Calculated properties

Crystal; Symmetry; Theory; Formation energy [eV/atom]
Co3Al2Si; P-3m1; r2SCAN; -0.53
monoclinic C₂₀H₈O₂; P2₁/c, monoclinic; rVV10; -0.06